B2 FeCo [Pm-3m], dilute La impurity / r²SCAN (remark: it replaces Fe) / solution energy at the solubility limit 4.19 eV / relaxation volume ΔV_rel 17.2 Å³ per solute atom / impurity magnetic moment -0.2 μB
D03-ordered Fe3Co, dilute Si impurity / r²SCAN (remark: it replaces Co) / solution energy at the solubility limit -0.07 eV / relaxation volume ΔV_rel -0.4 Å³ per solute atom / impurity magnetic moment -0.1 μB
B2 FeRh [Pm-3m], dilute Al solute / r²SCAN (remark: it replaces Fe) / solution energy at the solubility limit 0.09 eV / relaxation volume ΔV_rel -0.6 Å³ per solute atom
BaNi2Ge2 [Pnma], dilute Si impurity / r²SCAN (remark: it replaces Ge) / solution energy at the solubility limit 0.25 eV / relaxation volume ΔV_rel -1.1 Å³ per solute atom
hexagonal WC [P-6m2], dilute Ga solute / r²SCAN (remark: it replaces W) / solution energy at the solubility limit 4.45 eV / relaxation volume ΔV_rel 0.7 Å³ per solute atom
NbS (niobium monosulfide) [P-6m2], dilute substitutional fluorine on the sulfur site / r²SCAN / solution energy at the solubility limit 2.11 eV / relaxation volume ΔV_rel -1.2 Å³ per solute atom
Ti7TaN8 [Fm-3m], dilute Pd impurity / r²SCAN (remark: it replaces Ta) / solution energy at the solubility limit 2.98 eV / relaxation volume ΔV_rel 2.5 Å³ per solute atom
Rh4Si5 [P21/m], dilute substitutional boron on the silicon site / r²SCAN / solution energy at the solubility limit 0.85 eV / relaxation volume ΔV_rel -6.9 Å³ per solute atom
ε-Ag3Sn, dilute Pd impurity / r²SCAN (remark: it replaces Ag) / solution energy at the solubility limit 0.30 eV / relaxation volume ΔV_rel -4.4 Å³ per solute atom
Ti2Ge3Si [C2221], dilute V solute / r²SCAN (remark: it replaces Ti) / solution energy at the solubility limit 0.39 eV / relaxation volume ΔV_rel -4.4 Å³ per solute atom
C49-titanium disilicide, dilute La impurity / r²SCAN (remark: it replaces Ti) / solution energy at the solubility limit 3.86 eV / relaxation volume ΔV_rel 24.4 Å³ per solute atom
Pd3S [Cmcm], dilute substitutional lanthanum on the palladium site / r²SCAN / solution energy at the solubility limit 2.15 eV / relaxation volume ΔV_rel 13.4 Å³ per solute atom
MnP-type platinum silicide, dilute Mo impurity / r²SCAN (remark: it replaces Pt) / solution energy at the solubility limit 0.53 eV / relaxation volume ΔV_rel -0.6 Å³ per solute atom
rock-salt TaC [Fm-3m], dilute Pd solute / r²SCAN (remark: it replaces Ta) / solution energy at the solubility limit 3.63 eV / relaxation volume ΔV_rel 1.9 Å³ per solute atom
antiperovskite Mn4N [Pm-3m], dilute Ta solute on Mn's site / r²SCAN / solution energy at the solubility limit 0.99 eV / relaxation volume ΔV_rel 3.9 Å³ per solute atom / impurity magnetic moment 0.1 μB
Cu2GeS3 [Imm2], dilute O solute on S's site / r²SCAN / solution energy at the solubility limit 1.31 eV / relaxation volume ΔV_rel -1.3 Å³ per solute atom